DFT results

Within HSE06, O in an interstitial position (O_i) in w-AlN (in its lowest form at each charge) (remark: the same atoms are lower as another defect; not checked against measurements) is found to have a change in defect formation energy at -1.5% volumetric strain under hydrostatic deformation, charge state +1, Fermi level at the VBM of 214 meV, a change in defect formation energy at +1.5% volumetric strain under hydrostatic deformation, charge state +1, Fermi level at the VBM of -207 meV, a strain-induced shift in formation energy under -2% in-plane biaxial strain on (001), q = +1, EF = E_VBM of 275 meV, a strain-induced shift in formation energy under +2% in-plane biaxial strain on (001), q = +1, EF = E_VBM of -279 meV, a change in defect formation energy at -1% strain under uniaxial stress along [100] for charge state +1, most favorable orientation, Fermi level at the VBM of -2 meV and a change in defect formation energy at +1% strain under uniaxial stress along [100] for charge state +1, most favorable orientation, Fermi level at the VBM of -72 meV.